{"compound": "CaPbTe2", "space_group": "R-3m", "method": "DFT-HSE06", "calculated energy band gap [eV]": 2.04}
{"compound": "hR24-WB3(0001)", "method": "DFT-r2SCAN", "H2O adsorption energy (r2SCAN) [eV]": -1.10}
{"compound": "Ba2ZnO3", "space_group": "C2/c", "method": "DFT-HSE06", "calculated Eg^dir [eV]": 4.50, "calculated electronic band gap Eg with SOC included [eV]": 4.47}
{"compound": "Pt2Ge3", "space_group": "Pnma", "method": "DFT-r2SCAN", "bulk modulus B0 [GPa]": 134}
{"compound": "Ag8Hg3Ge4WO16", "space_group": "P1", "method": "DFT-r2SCAN", "cell volume per atom [Å3/atom]": 15.1}
{"compound": "HfSe2S", "space_group": "P21/m", "method": "an optimally tuned hybrid (PBE-based)", "tuned short-range Fock exchange fraction α [%]": 30.5, "Wannier spread Ω of the orbital used for tuning [Å²]": 2.52}
{"compound": "Ca2PdZn2", "space_group": "Immm", "method": "r2SCAN+rVV10", "magnetic moment per atom [Bohr magnetons per atom]": 0.00}
{"compound": "Y3In", "space_group": "P63/mmc", "system": "(10-13) surface", "method": "DFT-PBEsol", "E_vac − EF [eV]": 3.31}
{"compound": "Li4Cr3Ti3V2O16", "space_group": "P1", "method": "DFT-r2SCAN", "E_form [eV atom⁻¹]": -2.77}
{"compound": "Ca3Ga2N4(100)", "space_group": "C2/c", "system": "differently terminated", "method": "DFT-r2SCAN", "surface energy σ [J m-2]": 1.22}
{"compound": "Ta2W5", "space_group": "R-3m", "method": "DFT-r2SCAN", "density ρ [g/cm^3]": 18.53, "energy relative to competing phases [meV per atom]": 3, "cohesive energy per atom [eV atom⁻¹]": 8.07, "N(EF) [per eV per atom]": 0.35}
{"compound": "CuGaOSe", "space_group": "P2_1/c", "method": "DFT-r2SCAN", "E_form [eV atom⁻¹]": -1.00}
{"compound": "pyrochlore Nd2Ir2O7", "method": "DFT-r2SCAN", "cell volume per atom [Å3/atom]": 12.8}
{"compound": "CdCl2", "space_group": "I-42d", "method": "NEVPT2", "Co²⁺ ⁴A_2 → ⁴T_1(F) transition energy [eV]": 0.749, "energy of the ⁴T_1(⁴P) absorption band of Co²⁺ [eV]": 2.34}
{"compound": "Zr2Ta3Si4", "space_group": "P2_1/c", "method": "DFT-r2SCAN", "E_surf for the lowest-energy termination of the most easily formed face [J m-2]": 1.99, "WF of the most easily formed facet in its most stable termination [eV]": 4.67}
{"compound": "TiGe2O6", "space_group": "P4_2/mnm", "method": "DFT-r2SCAN", "magnetic moment per atom [Bohr magnetons per atom]": 0.00}
{"compound": "Sc4SiN3", "space_group": "P6_3/mmc", "method": "DFT-r2SCAN", "equilibrium crystal shape (ECS) elongation": 1.61, "Wulff shape flatness": 1, "area fraction of the dominant facet family in the Wulff shape [%]": 55, "weighted surface energy of the Wulff shape [J m-2]": 1.738, "5 nm particle formation energy [eV atom⁻¹]": -1.593, "ECS sphericity": 0.91}
{"compound": "Hf2MoAl", "space_group": "P4/mmm", "method": "DFT-r2SCAN", "calculated energy band gap [eV]": 0.00}
{"compound": "Ge2TeSe", "space_group": "Pm", "system": "(010) surface", "method": "r2SCAN+rVV10", "surface energy σ [J m-2]": 0.41}
{"compound": "Sc3MnC4", "space_group": "Immm", "system": "He interstitial", "method": "DFT-r2SCAN", "change in the cell's net magnetic moment due to a single helium interstitial [μ_B]": 0.03}
{"compound": "DyCu4Ag", "space_group": "F-43m", "method": "DFT-r2SCAN", "remark": "4f moments left out", "magnetic moment per atom [Bohr magnetons per atom]": 0.00, "experiment": "saturation moment per atom = 1.47 μB (AuBe5 type, polycrystal, 4.2 K, extrapolated to infinite field, Faraday magnetization)"}
{"compound": "Zr6Mn7(20-3)", "space_group": "C2/m", "method": "DFT-r2SCAN", "surface energy σ [J m-2]": 1.88}
{"compound": "PdPt4", "space_group": "Immm", "method": "DFT-r2SCAN", "remark": "the magnetic order is undecided", "magnetic moment per atom [Bohr magnetons per atom]": 0.28}
{"compound": "Ba3Al2Ge3", "space_group": "Cmcm", "method": "DFT-PBEsol", "modulus of rigidity (G) [GPa]": 25, "elastic modulus (E) [GPa]": 59}